{"formula": "Mo2Cu3O9", "sg": "P-1", "case": "element: O", "xc": "r²SCAN+U, with a core hole and no reference", "mean O 1s binding energy with a core hole in r2SCAN+U [eV]": 528.66}